[rev-vdW-DF2] Zn_Mo defect 5.0 Å beneath the Si-terminated surface of tetragonal MoSi2(112): vertical offset of Zn above the highest atoms of the clean substrate = -5.01 Å, Δr(Zn) relative to the lattice site = 0.03 Å, shortest Zn–Si distance = 2.64 Å, shortest Zn–Mo distance = 3.18 Å, Bader charge on Zn = 0.20 e, maximum host-atom displacement Δr_max = 0.19 Å
[rev-vdW-DF2] Si-terminated PtSi(011) with one Pt atom 4.0 Å below the surface replaced by Zn, lattice parameters b < a < c: vertical offset of Zn above the highest atoms of the clean substrate = -3.79 Å, Δr(Zn) relative to the lattice site = 0.24 Å, shortest Zn–Si distance = 2.50 Å, shortest Zn–Pt distance = 2.70 Å, Bader charge on Zn = 0.35 e, maximum host-atom displacement Δr_max = 0.13 Å